DFT results

r2SCAN meta-GGA run on zincblende Al₀.₈₃Sc₀.₁₇N with 2.08% Lu cation substitution, zero external stress, random alloy modelled by one Al₃₉Sc₈LuN₄₈ SQS (remark: not checked against measurements) finished: unit-cell parameter a = 4.469 Å
ωB97M-V//r2SCAN+rVV10 run on a-ZrF₄, reaction Zr(CH3)2* + 2 F* → Zr vacancy + ZrF2(CH3)2(g) at a top Zr atom (originally bonded to 6 F), simulation cell with a 1.39 nm² cross-section parallel to the surface (remark: not checked against measurements; one site of one small amorphous model) finished: desorption energy of the etching product = 2.84 eV
r2SCAN-D4/SMD//B3LYP-D4 with no outer waters and a literature proton hydration energy run on protolytic equilibrium [Ge(C₂H₃O₂)(OH)₃(H₂O)] ⇌ [Ge(C₂H₃O₂)(OH)₄]⁻ + H⁺ in aqueous medium, ligand, in any protonation state: acetate (remark: the same calculation in ωB97M-V/SMD missed its lab check; the method's mean absolute error on like measurements is 4.0 log units) finished: −log K_a at 25 °C = 1.1
r2SCAN+rVV10 run on GaF₃(01-12), fivefold site, ligand transfer F* + Al(CH3)3 → CH3* + AlF(CH3)2, which hands CH3 to a top Ga atom (originally bonded to 5 F), simulation cell with a 2.01 nm² cross-section parallel to the surface (remark: a ligand has nearly transferred in the adsorbed state) finished: ZPVE correction to the adsorption energy before reaction = 0.02 eV
rev-vdW-DF2 run on reaction Ru(tmm)* → Ru(CH2C(CH)CH2)* + H* on Ru(0001), tmm: trimethylenemethane (remark: this method missed its lab check) finished: activation energy (E_a) relative to the adsorbed reactant state = 0.43 eV
r2SCAN+rVV10 run on free-standing (110) slab of polar orthorhombic (Pca21) HfO₂ with 16 cation layers, polar axis ∥ c, adsorbate-free (remark: this method missed its lab check) finished: relative change in interlayer spacing from the bulk value for cation layers 1 and 2 (layer 1 at the surface, mean of the two faces) = -17.2 %, relative change in interlayer spacing from the bulk value for cation layers 2 and 3 (layer 1 at the surface, mean of the two faces) = 7.4 %, relative change in interlayer spacing from the bulk value for cation layers 3 and 4 (layer 1 at the surface, mean of the two faces) = -4.6 %, relative change in interlayer spacing from the bulk value for cation layers 4 and 5 (layer 1 at the surface, mean of the two faces) = 1.6 %, relative change in interlayer spacing from the bulk value for cation layers 5 and 6 (layer 1 at the surface, mean of the two faces) = -1.1 %, relative change in interlayer spacing from the bulk value for cation layers 6 and 7 (layer 1 at the surface, mean of the two faces) = 0.2 %
r2SCAN meta-GGA run on an O vacancy with 2 N in place of 2 O beside it near the interface of amorphous SiO2 on amorphous InGaZnO4 (model 2), 1.3 Å into the amorphous InGaZnO4 from interface 2 (remark: one site in one model; shallow levels aren't counted; a nearby site is lower; a lower state of another sort isn't counted; the defect moves or rebonds away from this site; includes a wider rearrangement of the stack) finished: stable charge state at the VBM of amorphous InGaZnO₄ = 4 e, stable charge state with the Fermi level at the conduction band minimum of a-InGaZnO₄ = 0.00 e
r2SCAN meta-GGA run on iridium (Ir) [Fm-3m], biaxial tension, ε_xx = ε_yy, σ_zz = 0, z ⊥ (110) finished: ΔV/V_0 at 0.8% biaxial strain = 1.2 %, ΔV/V_0 at 2% biaxial strain = 3.0 %, ΔV/V_0 at 4% biaxial strain = 6.1 %, ΔV/V_0 at 6% biaxial strain = 9.4 %
PBE0-D3(BJ) run on gaseous SeMeEt finished: μ = 1.56 D, energy of the highest-lying occupied molecular orbital = -5.98 eV, calculated energy difference between the LUMO and the HOMO = 5.78 eV, zero-point vibrational energy = 270.9 kJ mol⁻¹, S°(298 K) = 339 J/(mol K), calculated harmonic wavenumber of the strongest IR absorption band = 3068 1/cm
r2SCAN+rVV10 run on bare Co(0001) slab, Cl atom (bonded to 3 Co of the surface; one of 3 alike) of reacted Si2Cl6 (split into Cl3Si2 (on Co) and 3 × Cl (on Co)), surface concentration Γ = 1.19 nm⁻² (remark: other products may be lower) finished: closest Cl–Co contact distance to the surface = 2.26 Å, d_max(Cl–Co) to the surface = 2.50 Å, z coordinate relative to the highest non-hydrogen atom of the slab without adsorbate = 2.0 Å
r2SCAN meta-GGA run on Ti-alloyed polar Pca2₁ Hf₀.₅Zr₀.₅O₂ with Ti on 6.25% of cation sites, zero external stress, random alloy modelled by one Hf₁₅Zr₁₅Ti₂O₆₄ SQS (remark: not checked against measurements) finished: unit-cell parameter a = 5.265 Å, lattice constant b = 5.031 Å, unit-cell dimension along the c axis = 5.066 Å
RPBE//rev-vdW-DF2 run on the reaction MoOBr3* → MoOBr2* + Br* on Mo/Si-terminated tetragonal MoSi2(110) (remark: this method puts whole depositions too far uphill) finished: energy change of the surface reaction, each species adsorbed on its own = 0.14 eV
RPBE//r2SCAN+rVV10 run on clean rutile TiO₂(110) surface after O → 2 Cl exchange at 5.2 O sites per nm², reaction O(surface) + 2 HCl(g) → 2 Cl(surface) + H2O(g), simulation cell with a 1.15 nm² cross-section parallel to the surface (remark: not checked against measurements; a rebuilt layer, which a real surface needn't reach; sensitive to the slab's thickness) finished: integral reaction energy at this coverage, averaged from zero coverage = -0.06 eV, ΔE_r averaged over the coverage interval starting at 3.5 nm⁻² and ending at this coverage = -0.04 eV
DD-PBE0 run on oxygen interstitial defect in a-In-Ga-O, In/Ga = 1/2, ε_F at the CBM, chemical potential from ½O₂, site with a peroxo group for q = 0, binding Ga (1.95 Å) and In (2.20 Å) through one O, Ga (2.02 Å) and In (2.17 Å) through the other (remark: a learned potential made the glass; not checked against measurements, and a related check on crystals missed; one site in one model) finished: charged-state formation energy (q = 0) = 0.31 eV, charged-state formation energy (q = -2) = -2.65 eV
r2SCAN+rVV10 run on BPSG with an atomic ratio B:P:Si = 3:2:14 (modeled as Si₂₈B₆P₄O₇₅), reaction P=O + HF → P(F)-OH of one molecule with one P=O bond, at one 1.46 Å bond picked for a low transition state and for a low product, with the attacked P bonded to 4 O, and the double bond's O to 1 P (remark: this method missed its lab check on reaction energies; the glass is a bond-switching model) finished: ΔG_rxn (25 °C, each gas at 1 bar) = -0.06 eV, ΔG_rxn (400 °C, each gas at 1 bar) = 0.55 eV, ΔG_rxn (900 °C, each gas at 1 bar) = 1.35 eV
r2SCAN meta-GGA run on amorphous In-Ga-Zn oxide (In:Ga:Zn = 3:1:2), Zn atom (bonded to 4 O; 3.20 Å from the defect) at an O vacancy holding one H (charge +1; as H on metal; the missing O was bonded to 2 In, 1 Ga and 1 Zn; nearest metals Zn at 2.0 Å, In at 2.1 Å, Ga at 2.3 Å, In at 2.5 Å and Zn at 3.2 Å) (remark: not checked against measurements; a learned potential made the glass; without the cell's charged background, about 0.2 eV higher per unit of positive charge; with the core hole its sign may differ) finished: initial-state Zn 1s binding energy relative to the average for zinc in the defect-free film = -0.05 eV, initial-state Zn 1s core-level binding energy shift relative to the same atom in the defect-free structure = 0.15 eV
harmonic transition-state theory on rev-vdW-DF2 run on reaction CH3CH(CH3)NC(CH3)(O)NCH(CH3)CH3* → iPr-amd* + O* on Cu(111), iPr-amd: N,N'-diisopropylacetamidinate (remark: this method missed its lab check on barriers) finished: log10 k_fwd (s⁻¹) at 200 °C = 12.4, log10 k_fwd (s⁻¹) at 300 °C = 12.5, log10 k_fwd (s⁻¹) at 400 °C = 12.5, log₁₀(k_−1/s⁻¹), reverse step, per site with θ = 1 for each reacting adsorbate, T = 300 °C = 0.2
optB88-vdW//rev-vdW-DF2 run on reaction Al(N(CH3)2)2(Cp)* → Al(N(CH3)2)(Cp)* + N(CH3)2* on Al-terminated Al3Ti(110) (remark: this method puts whole depositions too far uphill) finished: energy change of the surface reaction, each species adsorbed on its own = -0.39 eV
harmonic transition-state theory on r2SCAN+rVV10//rev-vdW-DF2 run on dissociation of adsorbed SiI into adsorbed I and Si on the Ni-terminated δ-Ni₂Si(100) surface (lattice parameters b < a < c) (remark: the same calculation in rev-vdW-DF2 missed its lab check on barriers; a bond is so stretched that an adsorbate may be little more than its pieces) finished: log10 k_fwd (s⁻¹) at 200 °C = 10.6, log10 k_fwd (s⁻¹) at 300 °C = 10.9, log10 k_fwd (s⁻¹) at 400 °C = 11.1
HSE06 on r2SCAN geometries run on aluminium arsenide (AlAs) [F-43m], (110) antiphase boundary, after a lateral shift from the ideal structure, 2% in-plane biaxial compressive strain (remark: not checked against measurements) finished: planar fault energy = 986 mJ/m²
PBE0-D3(BJ)//ωB97X-D3(BJ) run on gaseous As(NMe2)2, name: bis(dimethylamido)arsenic (remark: not checked against measurements) finished: vertical ionization potential = 6.40 eV, AIE = 5.85 eV, vertical electron affinity = 0.28 eV, adiabatic EA = 0.78 eV, negative-ion vertical detachment energy = 1.12 eV
LDA on r2SCAN+rVV10 geometries run on m-Hf₀.₅Zr₀.₅O₂ (100) slab in vacuum (P21/c, 6 cation layers), 2 H₂O adsorbed on each side of the slab per 27 Å² cell, alternating Hf and Zr cation planes (remark: the same calculation in r2SCAN+rVV10 missed its lab check) finished: E_surf (mean of both faces, relative to the crystal and free H2O at 0 K) = -0.56 J/m2, energy of adsorption on the initially bare film, per H₂O (negative when energetically favoured) = -2.118 eV
r2SCAN meta-GGA run on In-Ga-Zn oxide (amorphous, 1:2:1 metal atomic ratio), In atom (bonded to 5 O; 3.84 Å from the defect) at an O vacancy holding two H (charge +2; as one H on metal and a hydroxyl; the missing O was bonded to 1 In, 2 Ga and 1 Zn; nearest metals Ga at 1.7 Å, Ga at 2.2 Å, In at 2.4 Å, Zn at 2.5 Å and Zn at 3.6 Å) (remark: not checked against measurements; a learned potential made the glass; without the cell's charged background, about 0.2 eV higher per unit of positive charge; with the core hole its sign may differ) finished: initial-state In 1s binding energy relative to the average for indium in the defect-free film = 0.10 eV, initial-state In 1s core-level binding energy shift relative to the same atom in the defect-free structure = -0.18 eV
transition-state theory on optB88-vdW//r2SCAN+rVV10 run on amorphous SiO₂ with 4.1 OH/nm², tris(acetylacetonato)ruthenium adsorbed on a full inhibitor layer of bis(dimethylamino)dimethylsilane (bound by SiMe2(NMe2)2 + H* → SiC4H12N* + C2H7N; 2.1 per nm²), cell footprint 1.45 nm² (remark: not checked against measurements; crowded by its periodic images; one patch of a glass that a learned potential made; the slab has a lower form; with estimated vibrations) finished: Arrhenius E_a for molecular desorption at 250 °C = 1.10 eV, 150 °C rate constant for desorption as the intact molecule, as log10(k/s⁻¹) = 6.2, 250 °C rate constant for desorption as the intact molecule, as log10(k/s⁻¹) = 8.7, 350 °C rate constant for desorption as the intact molecule, as log10(k/s⁻¹) = 10.4
RPBE on r2SCAN geometries run on wolfram (W) [Im-3m], Ru substituting for W at the (112) coherent twin boundary (remark: not checked against measurements) finished: ΔE_seg (site adjacent to the fault plane, nearest position, negative = segregation favored) = -0.452 eV, ΔE_seg (most favorable site near the fault, negative = segregation favored) = -0.562 eV
dielectric-dependent range-separated hybrid r2SCAN run on F adsorbed on free-standing monolayer 1T-ZrS₂ (remark: depends on the cell's size; the defect holds the carrier little better than the perfect sheet does; the same atoms are lower as another defect; such values missed their lab check) finished: E(2+/+) - E_VBM = -0.12 eV, E_CBM - E(2+/+) = 2.98 eV, (+2/+1) charge transition level relative to the vacuum level = -7.63 eV
r2SCAN-D4//ωB97X-D3(BJ) run on the gas-phase dissociative electron attachment e⁻ + GaMe2(NC4H8) → GaMe2⁻ + NC4H8, ligand: pyrrolidino (remark: not checked against measurements) finished: thermodynamic energy threshold E_thr at 0 K = 2.23 eV
LAK on r2SCAN geometries run on amorphous indium gallium oxide with an atomic In:Ga ratio of 1:5, O atom (neighbours Ga at 1.88 Å (which has 4 O), Ga at 1.88 Å (3 O), Ga at 1.97 Å (5 O); 2.94 Å from the defect) at an O vacancy (charge +1; the missing O was bonded to 1 In and 2 Ga; nearest metals Ga at 1.8 Å, Ga at 2.0 Å, In at 2.1 Å, Ga at 3.6 Å and Ga at 3.6 Å) (remark: not checked against measurements; a learned potential made the glass; this form is never the stable one in HSE06) finished: ¹⁷O a_iso = -42.1 MHz, smallest-magnitude ¹⁷O A-tensor principal component = -32.2 MHz, ¹⁷O hyperfine coupling A_yy (intermediate-magnitude principal value) = -32.6 MHz, ¹⁷O hyperfine tensor eigenvalue of greatest magnitude = -61.5 MHz
r2SCAN on HSE06 geometries run on alpha-aluminum(III) oxide [R-3c], N in an interstitial position (Nᵢ), charge +1, spin 1, about C1 symmetry, nucleus: Al with 5 O at 1.78 to 2.00 Å and 1 N at 1.90 Å, 1.9 Å from the atom with the most spin (remark: a lower, rearranged state exists; the ground state is unsure; the sign means little, as η is near 1) finished: aluminum-27 nuclear quadrupole coupling eQV_zz/h = -6.49 MHz
r2SCAN meta-GGA run on the CsCl-type RhAl(110) / 4 atomic planes of hcp Ru(0001) / CsCl-type RhAl(110) junction, listed from the bottom up, matched at 5:10:5 surface cells, strained by up to 3.3%, close-packed rows parallel (remark: this method missed its lab check; an idealized interface) finished: adhesion energy W_ad between the Ru film and the top RhAl = 3.94 J/m2
HISS run on O vacancy holding two H in amorphous In-Zn oxide (In:Zn = 2:1) (remark: a learned potential made the glass; not checked against measurements) finished: site-to-site variation (standard deviation) of the +2/0 defect level = 0.15 eV, site-to-site variation (standard deviation) of the +2/0 level, after any energetically favourable hop at each charge = 0.19 eV
scalar-relativistic MP2 run on isolated neutral Br–Hg atom pair, lowest state identified, atoms colliding head-on, vs. initial relative kinetic energy (remark: not checked against measurements) finished: internuclear separation at closest approach for E = 1 eV = 2.058 Å, internuclear separation at closest approach for E = 3 eV = 1.922 Å, internuclear separation at closest approach for E = 10 eV = 1.707 Å, internuclear separation at closest approach for E = 30 eV = 1.468 Å, internuclear separation at closest approach for E = 100 eV = 1.191 Å, internuclear separation at closest approach for E = 300 eV = 0.951 Å